Calculated properties

At the r²SCAN molecular dynamics level, the recoil ejection of SiO from the surface of β-Si3N4(10-10) (bare, then 2 N exchanged for 3 O, 6.0/nm²) (whole SiO group kicked away from the surface along its normal, ligands shared with neighbours included, 3 Si-O and 1 O-Si surface bonds, Si 2.42 Å below the topmost atom, 1.32 nm² slab cell at 0 K, single trajectory, 29.02 eV recoil) shows a maximum magnitude of the restoring force acting on the outgoing SiO of 8.84 eV/Å, a height gain of the SiO at peak restoring force of 1.28 angstrom, a SiO exit angle relative to the normal as it clears the surface of 68 degrees, a translational kinetic energy of SiO parallel to the surface at the moment of escape of 2.04 eV, an internal kinetic energy of SiO at the moment of escape of 0.45 eV and a kinetic energy of the substrate when the SiO group clears the surface of 5.75 eV.